[optB86b-vdW] Y3NiZn2Al3(10-10) surface [P-62m, #189], 18.0 Å thin film: work function φ = 3.2 eV